Computed values

Task: estimate the HSE06-D3(BJ)//r2SCAN+rVV10 result for the reaction SnCl2(g) → SnCl2* (addition to dangling bonds; the Sn atom bridges the two sites) at neighbouring atoms of two dimers in one row (bare Ge and bare Ge) on clean (001) surface of silicon with 2×1 periodicity (lateral cell area of 2.36 nm²) (remark: not checked against measurements; one of the step's bonds has already formed).
Answer: pre-reaction adsorption energy, negative when bound -2.57 eV

Task: estimate the HSE06-D3(BJ)//r2SCAN+rVV10 result for the reaction SiH2Cl2(g) → SiHCl2* + H* (dissociative adsorption) at two neighbouring top atoms (bare C and bare C) on otherwise H-covered 4H-SiC(000-1) (0.98 nm² cell) (remark: not checked against measurements).
Answer: pre-reaction adsorption energy, negative when bound -0.55 eV and reaction energy relative to the separated reactants -4.93 eV

Q: What does ωB97M-V//r2SCAN+rVV10 give for the reaction O-SiH(NMe2)2* + H2O → O-SiH(NMe2)(OH)* + HNMe2 (co-reactant's ligand exchange; following O-H* + SiH(NMe2)3 → O-SiH(NMe2)2* + HNMe2; the grafted Si is bonded to one O of the surface) on amorphous SiO2 with 4.1 OH per nm² (1.45 nm² cell) (remark: not checked against measurements; one patch of a glass that a learned potential made)?
A: The pre-reaction adsorption energy, negative when bound is -0.47 eV and the E(separated products) − E(separated reactants) is -0.26 eV.

Q: What does rev-vdW-DF2//r2SCAN+rVV10 give for the reaction N-MoCl4* + N2H4 → N-MoCl3(NHNH2)* + HCl (co-reactant's ligand exchange; following N-H* + MoCl5 → N-MoCl4* + HCl; the grafted Mo is bonded to one N of the surface; one surface proton has also moved) on β-Si3N4(0001) with mixed NH2 (6.0 per nm²) and NH (6.0 per nm²) termination (lateral cell area of 1.50 nm²) (remark: not checked against measurements)?
A: The pre-reaction adsorption energy, negative when bound is -0.93 eV, the E(separated products) − E(separated reactants) is 0.52 eV, the ΔE_rxn from the separated reactants to the separated products, at the most favourable site found is 0.36 eV, the energy change from separated reactants to products still adsorbed on the surface is 0.17 eV and the E_des (product) is 0.35 eV.

Task: estimate the HSE06-D3(BJ)//r2SCAN+rVV10 result for the reaction SnH4(g) → SnH3* + H* (dissociative adsorption) at the two atoms of one dimer (bare Si and bare Si) on otherwise H-terminated Si(001)-(2×1) (lateral cell area of 2.36 nm²) (remark: not checked against measurements).
Answer: pre-reaction adsorption energy, negative when bound -0.68 eV and reaction energy relative to the separated reactants -2.82 eV

Q: What does r2SCAN+rVV10 give for the reaction N-TiCl3* + NH3 → N-TiCl2(NH2)* + HCl (co-reactant's ligand exchange; following N-H* + TiCl4 → N-TiCl3* + HCl; the grafted Ti is bonded to one N and two NH of the surface) on TiN(111), with a full layer of NH in the places of the next N (lateral cell area of 0.93 nm²) (remark: not checked against measurements)?
A: The pre-reaction adsorption energy, negative when bound is -0.67 eV, the E(separated products) − E(separated reactants) is 1.11 eV, the ΔE_rxn from the separated reactants to the separated products, at the most favourable site found is 0.97 eV, the energy change from separated reactants to products still adsorbed on the surface is 0.83 eV and the E_des (product) is 0.28 eV.

Q: What does rev-vdW-DF2//r2SCAN+rVV10 give for the ligand transfer O* + CCl4 → O-CCl3* + Cl*, which hands Cl to a top Al atom (originally bonded to 3 O) on bare α-Al2O3(0001) (1.37 nm² cell) (remark: not checked against measurements)?
A: The binding energy of the reactant on the surface before reaction (negative if bound) is -0.63 eV.

Q: What does ωB97M-V//r2SCAN+rVV10 give for the ligand transfer F* + SiCl4 → Cl* + SiFCl3, which hands Cl to a top Ga atom (originally bonded to 3 F and 2 O) on fluorinated beta-Ga2O3(010), 11.6 F/nm² (A = 1.37 nm² per surface cell) (remark: not checked against measurements; the surface is metastable, as it has a lower form)?
A: The binding energy of the reactant on the surface before reaction (negative if bound) is -0.73 eV and the reaction energy with products still adsorbed, relative to the separated reactants is -0.87 eV.

Q: What does rev-vdW-DF2//r2SCAN+rVV10 give for the ligand transfer O* + Hhfac → O-H* + hfac*, which hands hfac to a top Cu atom (originally bonded to 3 O) on bare CuO(111) surface (A = 1.39 nm² per surface cell) (remark: not checked against measurements; its electronic state is in doubt; r2SCAN+rVV10 distorts this crystal's cell)?
A: The binding energy of the reactant on the surface before reaction (negative if bound) is -0.62 eV and the reaction energy from the separated reactants to the product is -1.42 eV.

Task: estimate the rev-vdW-DF2//r2SCAN+rVV10 result for the reaction Si2H6(g) + H* → SiH3* + SiH4(g) (exchange with a surface group; the two bonds swap partners) at a surface Ge atom on H-covered Ge(001)-2×1 (2.56 nm² cell) (remark: not checked against measurements).
Answer: pre-reaction adsorption energy, negative when bound -0.34 eV, E(separated products) − E(separated reactants) -0.44 eV, energy change from separated reactants to products still adsorbed on the surface -0.61 eV and E_des (product) 0.17 eV

Task: estimate the rev-vdW-DF2//r2SCAN+rVV10 result for the reaction GeH4(g) → GeH3* + H* (dissociative adsorption) at the two atoms of one dimer (bare Si and bare Si) on clean Si(001)-2x1, one Sb in the nearest non-bonded like site of the top layer (lateral cell area of 2.36 nm²) (remark: not checked against measurements).
Answer: pre-reaction adsorption energy, negative when bound -0.36 eV and reaction energy relative to the separated reactants -2.22 eV

Q: What does ωB97M-V//r2SCAN+rVV10 give for the reaction GeH4(g) → GeH3* + H* (dissociative adsorption; GeH3 goes to the Al rest atom and H to the Al adatom) at an adatom and the nearest rest atom (bare Al and bare Al) on 2×2 Al adatom structure of clean AlN(0001) (lateral cell area of 1.00 nm²) (remark: not checked against measurements)?
A: The pre-reaction adsorption energy, negative when bound is -0.61 eV.